* AgMg2GaSe4 (space group I-42m, No. 121): r2SCAN+rVV10 computed least direct gap 1.99 eV
* NaLa2TaO6 (space group P21/c, No. 14): DFT (r2SCAN) computed least direct gap 4.64 eV, computed band gap with spin-orbit coupling 4.53 eV